aminated monoclinic HfO2(001), with 3.8 bridging NH2 and 3.8 bridging OH per nm², after replacing 2.8 NH2 per nm² by Cl, simulation cell with a 1.05 nm² cross-section parallel to the surface; r2SCAN+rVV10 (remark: a rebuilt layer, which a real surface needn't reach; from a provisional projection; the starting surface has a lower form); average Cl–Hf ICOHP of added Cl bonded to 1 Hf: -4.94 eV; average Cl–Hf ICOBI of added Cl atoms coordinated to 1 Hf: 0.78